Simulation summary

r²SCAN gives the Cu<sub>Ta</sub> defect in A15 SnTa<sub>3</sub> (sublattice concentration 1/24) a substitutional energy of 0.81 eV.
GGA-PBEsol gives Ag substituting for Au in HfAuIn [P-6m2] (1 in 12) a substitutional energy of 0.60 eV.
GGA-PBEsol gives the In<sub>Zn</sub> defect (site 2 of 2) in ZnRh<sub>3</sub> [R-3m] (sublattice concentration 1/9) a substitutional energy of 0.07 eV.
MACE-MPA-0 (machine-learned potential) gives Pb substituting for Al in MgAu4Zn2Al [R-3m] (1 in 4) a substitutional energy of 1.41 eV.